Computed values

- ScN (space group Fm-3m, cubic), in the unit cell of InN: HSEsol computed energy band gap 1.01 eV [experiment: unstrained ScN (Fm-3m): band gap 0.9 eV]
- GeSi5N8 (space group Pm, monoclinic): r2SCAN0 computed energy band gap 6.74 eV